Computed values

a shorted capacitor of tetragonal (P4mm) BaTiO3 (001) between Rh-ended RhAl(001) electrodes, 16 cation planes thick, ending in TiO2 below and BaO above, CsCl-type RhAl strained to fit the film, abrupt single-domain model, polarized toward the top interface, at the interface that the polarization points toward / r2SCAN+rVV10 (remark: not checked against measurements; the electrode is strained by up to 5.7%) / number of contacts per unit area between film Ba and electrode Rh atoms 31.8 per nm² / minimum distance between Ba in the film and Rh in the electrode 3.05 Å / mean separation of film Ba and electrode Rh atoms in contact across the interface 3.89 Å